| compound | space group | functional | formation energy [eV per atom] |
|---|---|---|---|
| RbNa2 | #227 | r2SCAN | 0.00 |